Simulation summary

Ga2In2PSbAs2 (space group C2); hybrid DFT (HSE06) (remark: doubtful: it includes the strain energy of another functional's geometry); energy of mixing from In2Ga2PAs3 and In2Ga2PSb3 in the C2 structure 7.691 meV/atom